Simulation summary

Formula, Symmetry, Case, Functional, Result
hexagonal AlAgZr (11-20) surface, P-6m2, film 11.2 angstroms in thickness, DFT (r2SCAN), electronic DOS in a window of about ±0.2 eV centered on the Fermi energy 0.808 states/eV per atom
cubic CuBaSi (001) surface, P2_13, film 9.8 angstroms in thickness, r2SCAN+SOC, electronic DOS in a window of about ±0.2 eV centered on the Fermi energy 0.567 states/eV per atom
TaV2N, C2/m, -, PBEsol+SOC, electronic DOS in a window of about ±0.2 eV centered on the Fermi energy 0.591 states/eV per atom
Fe5Si, P-3m1, "(10-10) surface, 13.6 Å film", DFT-PBEsol, electronic DOS in a window of about ±0.2 eV centered on the Fermi energy 0.879 states/eV per atom; spin polarization around the Fermi energy -18.94 %; largest single-site spin moment (m_max) 2.602 μ_B